DFT results

Within SevenNet-0 (machine-learned potential), GeO6Zr2 [C222] is found to have a G_H of 15.80 GPa, a Young's modulus (Voigt–Reuss–Hill average) of 44.35 GPa, a Poisson's ratio from the Hill-averaged bulk and shear moduli of 0.404, a v_L (polycrystal) of 5.913 km s⁻¹, a transverse acoustic velocity v_T in polycrystalline form of 2.376 km s⁻¹ and a θ_D from the mean sound velocity of 281.1 K.

Mo2NSi [P4/mmm] was studied in TPSS, where its computed energy gap equals 0.0 eV.

Experiment gives unstrained CrPb2O5 (phoenicochroite, C2/m) a refractive index of 2.44 (at 589 nm, middle principal value). CrPb2O5 (chromium lead oxide) [C2/m] (ε = +1.6% along [100], all other strain components zero) was studied in PBEsol, where its frequency of the lowest Γ-point optical mode (negative values denote imaginary frequencies) equals 28.83 cm⁻¹, its average electronic part of the relative permittivity equals 5.342 and its directionally averaged long-wavelength refractive index equals 2.311.

When AlSb (F-43m) is measured, the smallest direct gap is 2.2 eV (Gamma-point gap). aluminum antimonide (AlSb) [F-43m] was studied in GW (G0W0 from PBE), where its computed minimum direct band gap equals 1.959 eV.

Within PBE, Ti2Cr2AlN3 (titanium chromium aluminum nitride) [P6_3mc] is found to have a formation energy from the elements of -0.9 eV per atom.

Within WC, WTiV2Si4 (tungsten titanium vanadium silicide) [Pmm2] (remark: doubtful: it includes the strain energy of another functional's geometry) is found to have a formation energy from the elements of -0.4 eV per atom.

S2SeSn2Te [P3m1] ((0001)-plane biaxial strain: -0.75%) was studied in PBE+D3(BJ), where its atomic volume equals 25 A^3/atom.

NaSSbTe [Pmm2] (P = 6 GPa) was studied in PBE, where its atomic volume equals 24 A^3/atom.